Task: estimate the DFT (PBE) result for Ti in #191 (+1.6% biaxial strain in the (11-20) plane, other dimensions held).
Answer: calculated band gap 0.00 eV
As measured, unstrained Ti (hexagonal) has a band gap of 0 eV (a metal, no gap).

Q: What does DFT (r2SCAN) give for Zr2SrBaO6 in #38?
A: The calculated band gap is 3.83 eV.

Task: estimate the DFT (PBE) result for berthierite (FeSb2S4) (remark: doubtful).
Answer: calculated band gap 0.22 eV

Q: What does DFT-LDA give for anti-Ruddlesden-Popper Ca4P2O (on the lattice of Ca4As2O)?
A: The calculated band gap is 1.24 eV.